Calculated properties

Q: What does HISS+SOC give for Sr2Mg2HfScAu4 (space group C222) (using the Sr2Mg2HfScPt4 cell parameters)?
A: The computed energy gap is 0.00 eV.

Q: What does SevenNet-l3i5 (machine-learned potential) give for TaHfW3 (space group I4mm) (remark: without LO-TO splitting)?
A: The highest phonon wavenumber at q = 0 (without LO–TO splitting) is 178 1/cm.

Q: What does r2SCAN give for MgP2O6 (space group P-31m)?
A: The average volume per atom is 8.7 Å³ per atom.

Task: estimate the r2SCAN result for CuPt-ordered In0.5Al0.5P (space group R3m) (P = 3 GPa).
Answer: lattice constant a 3.970 Å, lattice parameter c 19.50 Å, calculated density 3.814 g/cm3, avg. NN distance r_NN 2.383 Å, minimum first-shell coordination distance d_min of Al 2.328 Å and longest Al–neighbour distance in the first coordination sphere 2.396 Å

Q: What does LDA give for Pb3SeTe2 (space group Immm) (ε_biax = +2% in the (001) plane, all other strains zero)?
A: The elastic strain energy is 9.428 meV atom⁻¹ and the mean biaxial stress (tension positive) is 2.293 GPa.

Task: estimate the r²SCAN+rVV10 result for Pb4CoCuAg2N2 (space group I4/mmm).
Answer: electronic density of states near the Fermi level (within about 0.2 eV) 0.428 states/eV per atom

Task: estimate the SCAN+rVV10 result for alpha-Zr.
Answer: electronic density of states near the Fermi level (within about 0.2 eV) 0.933 states/eV per atom and average v_F 3.263 10⁵ m/s

Task: estimate the r2SCAN result for HfCoNiSi3 (space group R3m) (P = 4 GPa).
Answer: volumetric strain -2.225 %

Q: What does r2SCAN give for half-Heusler TaFeSb ((111) in-plane biaxial strain of +2.4%)?
A: The elastic strain energy is 18.46 meV atom⁻¹ and the mean biaxial stress (tension positive) is 6.996 GPa.

Task: estimate the PET-OMat-S (machine-learned potential) result for NaPbSeCl (space group R3m) (remark: without LO-TO splitting).
Answer: highest phonon wavenumber at q = 0 (without LO–TO splitting) 172 1/cm

Q: What does r2SCAN give for Ca2Zn2SiGe (space group P-6m2) (remark: without LO-TO splitting)?
A: The highest phonon wavenumber at q = 0 (without LO–TO splitting) is 314 1/cm.

Q: What does PBEsol give for SrZrAu2Zn2 (space group P-3m1)?
A: The E_f is -0.52 eV atom⁻¹.